Ba3FeRuZnO9 (P3m1) by vdW-DF2 (remark: not the ground state; doubtful: it includes the strain energy of another functional's geometry) → enthalpy of mixing ΔH_mix from the P-3m1 end members Ba3Ru2ZnO9 and Ba3Fe2ZnO9 -14.40 meV/atom